First-principles data

GdPaRu2 (P4/mmm) by DFT-r2SCAN → magnetisation 1.00 T, spin polarisation at Fermi level 1 %
Fe5Co2 (C2/m) by DFT-r2SCAN → magnetisation 2.48 T, spin polarisation at Fermi level -32 %